Computed values

The (301) surface of CsWS3 (Immm) was studied in r2SCAN+rVV10, where its E_surf equals 0.23 J m⁻².
Within vdW-DF3-opt2, Tl2Pb2O3 (#166) is found to have an E_form of -0.88 eV/atom.